First-principles data

clean GaN(0001)-2×2 with Ga adatoms, band of the antisymmetric stretch of H bonded to two Ga (mixed with the symmetric stretch of H bonded to two Ga; one mode per cell) at the reacting site after the step H2O(g) → OH* + H* (at an adatom and the nearest rest atom (bare Ga and bare Ga)), 1.0 nm² cell
functional: PBEsol
remark: the product may have lower forms
harmonic wavenumber: 1344 cm-1